DFT results

crystal & case & functional & CBM depth below vacuum [eV] \\
\hline
Bi4Sb2Se6Te3 & sheet & HSE06 & 4.8 \\